{"compound": "amorphous In-Zn oxide (In:Zn = 5:1)", "system": "O atom (of a hydroxyl; neighbours Zn at 2.09 Å (which has 4 O), In at 2.19 Å (5 O), In at 2.28 Å (5 O); H at 1.016 Å; 1.02 Å from the defect) at interstitial H (charge -1; as a hydroxyl; nearest metals Zn at 2.5 Å, In at 2.7 Å, In at 2.9 Å, In at 2.9 Å and In at 3.1 Å)", "method": "r2SCAN", "remark": "not checked against measurements; a learned potential made the glass; it may ionize in a larger cell; metals trap two of the electrons, and in HSE06 such forms are almost never as stable as charge +1; includes a lasting rearrangement of the glass; without the cell's charged background, about 0.2 eV higher per unit of positive charge; with the core hole its sign may differ", "initial-state O 1s core-level binding energy shift relative to the O average in the defect-free film [eV]": 0.71, "initial-state O 1s core-level binding energy shift relative to the same atom in the defect-free structure [eV]": 0.22}
{"compound": "amorphous ternary oxide containing gallium and zinc in a mole ratio of 2 to 1", "system": "O atom (bonded to 2 Ga and 1 Zn; 3.57 Å from the defect) at interstitial H (charge +1; as a hydroxyl; nearest metals Ga at 2.3 Å, Zn at 2.6 Å, Zn at 2.6 Å, Ga at 3.0 Å and Zn at 3.3 Å)", "method": "r2SCAN", "remark": "not checked against measurements; a learned potential made the glass; without the cell's charged background, about 0.2 eV higher per unit of positive charge; with the core hole its sign may differ", "initial-state O 1s core-level binding energy shift relative to the O average in the defect-free film [eV]": -0.12, "initial-state O 1s core-level binding energy shift relative to the same atom in the defect-free structure [eV]": 0.11}
{"compound": "amorphous oxide with a metal composition of In:Ga:Zn = 1:1:2", "system": "O atom (neighbours Ga at 1.90 Å (which has 4 O), Ga at 1.90 Å (4 O), Ga at 2.04 Å (4 O); 2.67 Å from the defect) at an O vacancy with one H 3.1 Å away (charge -1; as H on metal; the missing O was bonded to 2 Ga and 1 Zn; the metals nearest to the vacant site are In at 1.8 Å, Zn at 2.1 Å, Ga at 2.7 Å, In at 3.0 Å and Ga at 3.1 Å)", "method": "r2SCAN", "remark": "not checked against measurements; a learned potential made the glass; it may ionize in a larger cell; metals trap two of the electrons, and in HSE06 such forms are almost never as stable as charge +1; without the cell's charged background, about 0.2 eV higher per unit of positive charge; with the core hole its sign may differ", "initial-state O 1s core-level binding energy shift relative to the O average in the defect-free film [eV]": 0.22, "initial-state O 1s core-level binding energy shift relative to the same atom in the defect-free structure [eV]": 0.94}
{"compound": "amorphous In2O3", "system": "O atom (bonded to 4 In; 2.72 Å from the defect) at interstitial H (charge +1; as a hydroxyl; nearest metals In at 2.5 Å, In at 2.6 Å, In at 2.7 Å, In at 2.8 Å and In at 3.0 Å)", "method": "r2SCAN", "remark": "not checked against measurements; a learned potential made the glass; without the cell's charged background, about 0.2 eV higher per unit of positive charge; with the core hole its sign may differ", "initial-state O 1s core-level binding energy shift relative to the O average in the defect-free film [eV]": -0.22, "initial-state O 1s core-level binding energy shift relative to the same atom in the defect-free structure [eV]": 0.05}
{"compound": "amorphous oxide with a metal composition of In:Ga:Zn = 1:3:6", "system": "O atom (bonded to 1 Ga and 3 Zn; 3.63 Å from the defect) at an O vacancy (charge 0; the missing O was bonded to 4 Zn; nearest metals Zn at 1.6 Å, Zn at 1.8 Å, Zn at 1.9 Å, Zn at 2.6 Å and Ga at 3.5 Å)", "method": "r2SCAN", "remark": "not checked against measurements; a learned potential made the glass; with the core hole its sign may differ", "initial-state O 1s core-level binding energy shift relative to the O average in the defect-free film [eV]": 0.20, "initial-state O 1s core-level binding energy shift relative to the same atom in the defect-free structure [eV]": -0.17}
{"compound": "amorphous oxide with a metal composition of In:Ga:Zn = 2:1:1", "system": "O atom (bonded to 4 In; 3.30 Å from the defect) at an O vacancy (charge +2; the missing O was bonded to 2 In and 1 Ga; nearest metals In at 2.0 Å, In at 2.3 Å, Ga at 2.5 Å, In at 3.1 Å and In at 3.4 Å)", "method": "r2SCAN", "remark": "not checked against measurements; a learned potential made the glass; includes a lasting rearrangement of the glass; without the cell's charged background, about 0.2 eV higher per unit of positive charge; with the core hole its sign may differ", "initial-state O 1s core-level binding energy shift relative to the O average in the defect-free film [eV]": 0.00, "initial-state O 1s core-level binding energy shift relative to the same atom in the defect-free structure [eV]": 0.16}
{"compound": "amorphous ternary oxide containing indium and gallium in a mole ratio of 2 to 1", "system": "O atom (bonded to 1 In and 2 Ga; 3.04 Å from the defect) at an O vacancy holding one H (charge +1; as H on metal; the missing O was bonded to 2 In and 1 Ga; nearest metals Ga at 2.0 Å, In at 2.1 Å, In at 2.2 Å, In at 3.4 Å and In at 3.6 Å)", "method": "r2SCAN", "remark": "not checked against measurements; a learned potential made the glass; includes a lasting rearrangement of the glass; without the cell's charged background, about 0.2 eV higher per unit of positive charge; with the core hole its sign may differ", "initial-state O 1s core-level binding energy shift relative to the O average in the defect-free film [eV]": 0.57, "initial-state O 1s core-level binding energy shift relative to the same atom in the defect-free structure [eV]": 0.14}
{"compound": "amorphous ternary oxide containing indium and zinc in a mole ratio of 1 to 2", "system": "O atom (bonded to 2 In and 2 Zn; 2.88 Å from the defect) at an O vacancy with one H 3.9 Å away (charge -1; as H on metal; the missing O was bonded to 1 In and 3 Zn; the metals nearest to the vacant site are In at 1.7 Å, Zn at 1.8 Å, In at 2.4 Å, In at 2.5 Å and Zn at 3.2 Å)", "method": "r2SCAN", "remark": "not checked against measurements; a learned potential made the glass; it may ionize in a larger cell; metals trap two of the electrons, and in HSE06 such forms are almost never as stable as charge +1; includes a lasting rearrangement of the glass; without the cell's charged background, about 0.2 eV higher per unit of positive charge; with the core hole its sign may differ", "initial-state O 1s core-level binding energy shift relative to the O average in the defect-free film [eV]": 0.18, "initial-state O 1s core-level binding energy shift relative to the same atom in the defect-free structure [eV]": -0.22}
{"compound": "amorphous ternary oxide containing gallium and zinc in a mole ratio of 5 to 1", "system": "O atom (bonded to 3 Ga; 2.50 Å from the defect) at interstitial H (charge +1; as a hydroxyl; nearest metals Ga at 2.4 Å, Ga at 2.4 Å, Ga at 2.4 Å, Ga at 2.5 Å and Ga at 2.9 Å)", "method": "r2SCAN", "remark": "not checked against measurements; a learned potential made the glass; without the cell's charged background, about 0.2 eV higher per unit of positive charge; with the core hole its sign may differ", "initial-state O 1s core-level binding energy shift relative to the O average in the defect-free film [eV]": -0.20, "initial-state O 1s core-level binding energy shift relative to the same atom in the defect-free structure [eV]": 0.02}
{"compound": "amorphous In-Ga-Zn oxide (In:Ga:Zn = 1:2:1)", "system": "O atom (bonded to 1 In and 2 Ga; 3.10 Å from the defect) at an O vacancy holding one H (charge -1; as H on metal; the missing O was bonded to 1 In, 1 Ga and 1 Zn; nearest metals In at 1.6 Å, Zn at 1.9 Å, Ga at 2.1 Å, Ga at 3.1 Å and Ga at 3.3 Å)", "method": "r2SCAN", "remark": "not checked against measurements; a learned potential made the glass; it may ionize in a larger cell; metals trap two of the electrons, and in HSE06 such forms are almost never as stable as charge +1; includes a lasting rearrangement of the glass; without the cell's charged background, about 0.2 eV higher per unit of positive charge; with the core hole its sign may differ", "initial-state O 1s core-level binding energy shift relative to the O average in the defect-free film [eV]": 0.14, "initial-state O 1s core-level binding energy shift relative to the same atom in the defect-free structure [eV]": -0.43}
{"compound": "amorphous oxide with a metal composition of In:Ga:Zn = 1:1:4", "system": "O atom (bonded to 2 Ga and 2 Zn; to 2 Ga and 1 Zn without the defect; 2.80 Å from the defect) at an O vacancy with one H 3.8 Å away (charge -1; as H on metal; the missing O was bonded to 1 In, 1 Ga and 2 Zn; the metals nearest to the vacant site are Zn at 1.6 Å, In at 1.6 Å, Zn at 2.1 Å, Zn at 2.4 Å and Ga at 2.9 Å)", "method": "r2SCAN", "remark": "not checked against measurements; a learned potential made the glass; it may ionize in a larger cell; metals trap two of the electrons, and in HSE06 such forms are almost never as stable as charge +1; without the cell's charged background, about 0.2 eV higher per unit of positive charge; with the core hole its sign may differ", "initial-state O 1s core-level binding energy shift relative to the O average in the defect-free film [eV]": -0.03, "initial-state O 1s core-level binding energy shift relative to the same atom in the defect-free structure [eV]": -0.13}
{"compound": "amorphous Ga-Zn oxide (Ga:Zn = 1:2)", "system": "O atom (bonded to 1 Ga and 2 Zn; 2.85 Å from the defect) at an O vacancy holding one H (charge -1; as H on metal; the missing O was bonded to 1 Ga and 3 Zn; nearest metals Ga at 1.8 Å, Zn at 2.1 Å, Zn at 2.2 Å, Zn at 2.8 Å and Zn at 3.2 Å)", "method": "r2SCAN", "remark": "not checked against measurements; a learned potential made the glass; metals trap two of the electrons, and in HSE06 such forms are almost never as stable as charge +1; without the cell's charged background, about 0.2 eV higher per unit of positive charge; with the core hole its sign may differ", "initial-state O 1s core-level binding energy shift relative to the O average in the defect-free film [eV]": -0.13, "initial-state O 1s core-level binding energy shift relative to the same atom in the defect-free structure [eV]": 0.20}
{"compound": "amorphous In-Ga oxide (In:Ga = 1:5)", "system": "O atom (bonded to 3 Ga; 3.91 Å from the defect) at an O vacancy (charge +2; the missing O was bonded to 3 Ga; nearest metals Ga at 1.8 Å, Ga at 2.3 Å, Ga at 2.4 Å, Ga at 2.5 Å and In at 3.5 Å)", "method": "r2SCAN", "remark": "not checked against measurements; a learned potential made the glass; without the cell's charged background, about 0.2 eV higher per unit of positive charge; with the core hole its sign may differ", "initial-state O 1s core-level binding energy shift relative to the O average in the defect-free film [eV]": 0.32, "initial-state O 1s core-level binding energy shift relative to the same atom in the defect-free structure [eV]": 0.01}
{"compound": "amorphous InGaZnO4", "system": "O atom (bonded to 2 In and 1 Ga; 2.56 Å from the defect) at interstitial H (charge +1; as a hydroxyl; nearest metals Ga at 2.6 Å, In at 2.7 Å, In at 2.7 Å, Ga at 3.0 Å and Zn at 3.4 Å)", "method": "r2SCAN", "remark": "not checked against measurements; a learned potential made the glass; includes a lasting rearrangement of the glass; without the cell's charged background, about 0.2 eV higher per unit of positive charge; with the core hole its sign may differ", "initial-state O 1s core-level binding energy shift relative to the O average in the defect-free film [eV]": -0.11, "initial-state O 1s core-level binding energy shift relative to the same atom in the defect-free structure [eV]": 0.05}
{"compound": "amorphous In-Zn oxide (In:Zn = 2:1)", "system": "O atom (bonded to 4 In; 3.65 Å from the defect) at an O vacancy holding one H (charge -1; as H on metal; the missing O was bonded to 3 In and 1 Zn; nearest metals In at 1.9 Å, In at 2.1 Å, In at 2.6 Å, Zn at 2.7 Å and In at 2.9 Å)", "method": "r2SCAN", "remark": "not checked against measurements; a learned potential made the glass; it may ionize in a larger cell; metals trap two of the electrons, and in HSE06 such forms are almost never as stable as charge +1; without the cell's charged background, about 0.2 eV higher per unit of positive charge; with the core hole its sign may differ", "initial-state O 1s core-level binding energy shift relative to the O average in the defect-free film [eV]": 0.56, "initial-state O 1s core-level binding energy shift relative to the same atom in the defect-free structure [eV]": 0.08}
{"compound": "amorphous oxide with a metal composition of In:Ga:Zn = 3:1:1", "system": "O atom (bonded to 3 In and 1 Ga; 3.65 Å from the defect) at interstitial H (charge +1; as a hydroxyl; nearest metals Zn at 2.2 Å, In at 2.4 Å, In at 2.6 Å, Ga at 2.6 Å and In at 2.9 Å)", "method": "r2SCAN", "remark": "not checked against measurements; a learned potential made the glass; without the cell's charged background, about 0.2 eV higher per unit of positive charge; with the core hole its sign may differ", "initial-state O 1s core-level binding energy shift relative to the O average in the defect-free film [eV]": 0.31, "initial-state O 1s core-level binding energy shift relative to the same atom in the defect-free structure [eV]": 0.04}
{"compound": "amorphous In-Ga-Zn oxide (In:Ga:Zn = 2:1:3)", "system": "O atom (bonded to 2 In, 1 Ga and 1 Zn; 3.70 Å from the defect) at an O vacancy (charge 0; the missing O was bonded to 3 In and 1 Zn; nearest metals In at 1.7 Å, Zn at 1.9 Å, In at 2.5 Å, In at 2.6 Å and In at 3.2 Å)", "method": "r2SCAN", "remark": "not checked against measurements; a learned potential made the glass; includes a lasting rearrangement of the glass; with the core hole its sign may differ", "initial-state O 1s core-level binding energy shift relative to the O average in the defect-free film [eV]": 0.61, "initial-state O 1s core-level binding energy shift relative to the same atom in the defect-free structure [eV]": 0.10}
{"compound": "amorphous oxide with a metal composition of In:Ga:Zn = 4:2:3", "system": "O atom (bonded to 2 In, 1 Ga and 1 Zn; 3.57 Å from the defect) at an O vacancy (charge +2; the missing O was bonded to 1 In, 1 Ga and 1 Zn; nearest metals In at 2.3 Å, Zn at 2.7 Å, Zn at 2.7 Å, Ga at 3.2 Å and Ga at 3.4 Å)", "method": "r2SCAN", "remark": "not checked against measurements; a learned potential made the glass; includes a lasting rearrangement of the glass; without the cell's charged background, about 0.2 eV higher per unit of positive charge; with the core hole its sign may differ", "initial-state O 1s core-level binding energy shift relative to the O average in the defect-free film [eV]": -0.09, "initial-state O 1s core-level binding energy shift relative to the same atom in the defect-free structure [eV]": -0.22}
{"compound": "Ga₂O₃ (amorphous)", "system": "O atom (bonded to 3 Ga; 3.47 Å from the defect) at an O vacancy holding one H (charge +1; as H on metal; the missing O was bonded to 3 Ga; nearest metals Ga at 1.8 Å, Ga at 2.1 Å, Ga at 2.4 Å, Ga at 3.2 Å and Ga at 3.5 Å)", "method": "r2SCAN", "remark": "not checked against measurements; a learned potential made the glass; without the cell's charged background, about 0.2 eV higher per unit of positive charge; with the core hole its sign may differ", "initial-state O 1s core-level binding energy shift relative to the O average in the defect-free film [eV]": -0.15, "initial-state O 1s core-level binding energy shift relative to the same atom in the defect-free structure [eV]": 0.07}
{"compound": "amorphous oxide with a metal composition of In:Ga:Zn = 1:4:1", "system": "O atom (bonded to 3 Ga; 2.98 Å from the defect) at an O vacancy (charge 0; the missing O was bonded to 3 Ga; nearest metals Ga at 1.5 Å, Ga at 1.7 Å, Ga at 2.5 Å, Ga at 3.3 Å and Ga at 3.5 Å)", "method": "r2SCAN", "remark": "not checked against measurements; a learned potential made the glass; with the core hole its sign may differ", "initial-state O 1s core-level binding energy shift relative to the O average in the defect-free film [eV]": 0.47, "initial-state O 1s core-level binding energy shift relative to the same atom in the defect-free structure [eV]": -0.18}
{"compound": "amorphous ternary oxide containing indium and gallium in a mole ratio of 1 to 2", "system": "O atom (bonded to 1 In and 2 Ga; 3.90 Å from the defect) at interstitial H (charge +1; as a hydroxyl; nearest metals Ga at 2.2 Å, Ga at 2.4 Å, Ga at 2.7 Å, Ga at 2.7 Å and Ga at 2.8 Å)", "method": "r2SCAN", "remark": "not checked against measurements; a learned potential made the glass; includes a lasting rearrangement of the glass; without the cell's charged background, about 0.2 eV higher per unit of positive charge; with the core hole its sign may differ", "initial-state O 1s core-level binding energy shift relative to the O average in the defect-free film [eV]": 0.17, "initial-state O 1s core-level binding energy shift relative to the same atom in the defect-free structure [eV]": 0.12}
{"compound": "amorphous oxide with a metal composition of In:Ga:Zn = 3:2:1", "system": "O atom (bonded to 3 In and 1 Ga; 2.95 Å from the defect) at interstitial H (charge -1; as H on metal; nearest metals In at 1.8 Å, Ga at 2.5 Å, Zn at 2.7 Å, In at 3.0 Å and Ga at 3.1 Å)", "method": "r2SCAN", "remark": "not checked against measurements; a learned potential made the glass; usually not the lowest form at this charge; without the cell's charged background, about 0.2 eV higher per unit of positive charge; with the core hole its sign may differ", "initial-state O 1s core-level binding energy shift relative to the O average in the defect-free film [eV]": 0.29, "initial-state O 1s core-level binding energy shift relative to the same atom in the defect-free structure [eV]": -0.20}
{"compound": "amorphous In-Zn oxide (In:Zn = 1:1)", "system": "O atom (bonded to 3 In; to 3 In and 1 Zn without the defect; 2.33 Å from the defect) at an O vacancy (charge +2; the missing O was bonded to 4 In; nearest metals In at 1.7 Å, In at 2.5 Å, In at 2.7 Å, In at 2.7 Å and Zn at 3.5 Å)", "method": "r2SCAN", "remark": "not checked against measurements; a learned potential made the glass; the structure isn't a minimum in HSE06; without the cell's charged background, about 0.2 eV higher per unit of positive charge; with the core hole its sign may differ", "initial-state O 1s core-level binding energy shift relative to the O average in the defect-free film [eV]": 0.12, "initial-state O 1s core-level binding energy shift relative to the same atom in the defect-free structure [eV]": -0.31}
{"compound": "amorphous In-Ga-Zn oxide (In:Ga:Zn = 5:1:3)", "system": "O atom (neighbours Zn at 1.92 Å (which has 4 O), Zn at 2.06 Å (4 O), In at 2.13 Å (5 O), In at 2.37 Å (6 O); 2.03 Å from the defect) at an O vacancy (charge +2; the missing O was bonded to 1 In and 3 Zn; nearest metals Zn at 2.2 Å, In at 2.2 Å, Zn at 2.3 Å, Zn at 2.3 Å and In at 2.8 Å)", "method": "r2SCAN", "remark": "not checked against measurements; a learned potential made the glass; without the cell's charged background, about 0.2 eV higher per unit of positive charge; with the core hole its sign may differ", "initial-state O 1s core-level binding energy shift relative to the O average in the defect-free film [eV]": 0.88, "initial-state O 1s core-level binding energy shift relative to the same atom in the defect-free structure [eV]": 0.97}